Computed values

compound  case  method  remark  shortest edge of the pseudocubic cell [Å]  middle edge of the pseudocubic cell [Å]  longest edge of the pseudocubic cell [Å]
non-polar orthorhombic Hf$_{0.5}$Zr$_{0.5}$O$_{2}$ (space group Pbcn)  Hf$_{16}$Zr$_{16}$O$_{64}$ SQS supercell, one configuration, matched to the polar phase's (011) plane at +3% biaxial strain, own lowest-energy orientation  DFT (LDA)  not checked against measurements  4.800  5.354  5.603
antipolar o-ZrO$_{2}$ (Pbca) doped with 6.25 cat.% La and with F on 3.12% of the anion sites  unstressed, disorder represented by a single Zr$_{30}$La$_{2}$O$_{62}$F$_{2}$ quasirandom cell  DFT (LDA)  not checked against measurements  5.035  5.081  5.231
ZrO$_{2}$ (polar orthorhombic, No. 29) doped with Al and Ta on 6.25% and 6.25% of the cation sites respectively  Zr$_{28}$Al$_{2}$Ta$_{2}$O$_{64}$ SQS supercell, one configuration, matched to the polar phase's (001) plane at -2% biaxial strain, own lowest-energy orientation  DFT (LDA)  not checked against measurements  4.877  5.103  5.220
holmium-doped HfO$_{2}$, antipolar orthorhombic phase (Pbca), 6.25% of cation sites doped, 1.56% of oxygen sites vacant as compensation  unstressed, disorder represented by a single Hf$_{30}$Ho$_{2}$O$_{63}$ quasirandom cell  DFT (r2SCAN)  not checked against measurements  5.038  5.084  5.245
yttrium-doped ZrO$_{2}$, antipolar orthorhombic phase (Pbca), 12.5% of cation sites doped, 3.12% of oxygen sites vacant as compensation  Zr$_{28}$Y$_{4}$O$_{62}$ SQS supercell, one configuration, matched to the polar phase's (111) plane at +2% biaxial strain, own lowest-energy orientation  DFT (LDA)  not checked against measurements  5.081  5.134  5.235
antipolar Pbca phase of Hf$_{0.5}$Zr$_{0.5}$O$_{2}$ with 6.25% Sn substitution on the cation sublattice  Hf$_{15}$Zr$_{15}$Sn$_{2}$O$_{64}$ SQS supercell, one configuration, matched to the polar phase's (001) plane at +2% biaxial strain, own lowest-energy orientation  r2SCAN+rVV10  not checked against measurements  4.931  5.137  5.360
tetragonal Hf$_{0.5}$Zr$_{0.5}$O$_{2}$ (P42/nmc) doped with nitrogen on 3.12% of the anion sites, charge-balanced by oxygen vacancies on 1.56% of the O sites  Hf$_{16}$Zr$_{16}$O$_{61}$N$_{2}$ SQS supercell, one configuration, matched to the polar phase's (111) plane at 0% biaxial strain, own lowest-energy orientation  DFT (LDA)  not checked against measurements  5.025  5.036  5.099
tetragonal (P42/nmc) Hf0.5Zr0.5O2 with Sr on 6.25% of the cation sites and W on 6.25% of the cation sites  stress-free, one quasi-random Hf14Zr14Sr2W2O64 cell  r2SCAN+rVV10  not checked against measurements; the tetragonal cell is distorted, and is tetragonal only on average  5.099  5.102  5.257
ZrO$_{2}$ + 9.38 at.% Ga + 9.38 at.% V (cation basis), orthorhombic Pbca, antipolar  unstressed, disorder represented by a single Zr$_{26}$Ga$_{3}$V$_{3}$O$_{64}$ quasirandom cell  r2SCAN+rVV10  not checked against measurements  4.992  5.064  5.219
monoclinic (P21/c) Hf0.5Zr0.5O2 with Y on 3.12% of the cation sites and P on 3.12% of the cation sites  stress-free, one quasi-random Hf15Zr15YPO64 cell  DFT-PBEsol  not checked against measurements  5.138  5.171  5.312
polar orthorhombic (Pca21) ZrO2 with Sn on 6.25% of the cation sites  clamped to the polar phase's (111) plane at -2% biaxial strain, in its own lowest orientation, one quasi-random Zr30Sn2O64 cell  DFT-PBEsol  not checked against measurements  5.018  5.032  5.216
antipolar orthorhombic (Pbca) HfO2 with La on 12.5% of the cation sites and compensating vacancies on 3.12% of the O sites, with the dopants clustered on neighbouring sites  relaxed lattice, Hf$_{28}$La$_{4}$O$_{62}$ simulation cell  DFT (r2SCAN)  not checked against measurements  5.080  5.168  5.278
calcium-doped Hf$_{0.25}$Zr$_{0.75}$O$_{2}$, antipolar orthorhombic phase (Pbca), 3.12% of cation sites doped, 1.56% of oxygen sites vacant as compensation  unstressed, disorder represented by a single Zr$_{24}$Hf$_{7}$CaO$_{63}$ quasirandom cell  DFT (r2SCAN)  not checked against measurements  5.041  5.111  5.265